* InAlP2 [P-4m2], vanadium (V, which isn't a vacancy) on Al's site: DFT (r2SCAN) shortest V–P separation, defect charge +1 2.34 angstrom, off-center distance of the V dopant, charge state +1 0.01 angstrom, shortest V–P separation, defect charge 0 2.40 angstrom, off-center distance of the V dopant, charge state 0 0.01 angstrom, shortest V–P separation, defect charge -1 2.42 angstrom, off-center distance of the V dopant, charge state -1 0.14 angstrom